First-principles data

When S₂SbSeSn₄ (#10) is calculated with r2SCAN+rVV10, the theoretical bandgap is 0.00 eV.
We ran HSE06 on Cs₄Te₈UY₃ (#166) and found that its theoretical bandgap is 1.28 eV.
When K2BaCd2H8 (R-3m) is calculated with r2SCAN, the theoretical bandgap is 3.84 eV.
When Au₇Ge₄Y₃ (#12) is calculated with HSE06, the theoretical bandgap is 0.00 eV.
When Ba4Pb2Zn4B14O31 (P1) is calculated with HSE06, the theoretical bandgap is 4.93 eV.
We ran r2SCAN+rVV10 on C₁₂H₈CuMo₃N₄O₁₁ (#2) and found that its theoretical bandgap is 1.60 eV.
When ordered BaBr₁.₅Cl₀.₅ (#224) is calculated with HSE06, the theoretical bandgap is 5.97 eV.
We ran HSE06 on Tl2LaMnBr8 (P-1) and found that its theoretical bandgap is 0.76 eV.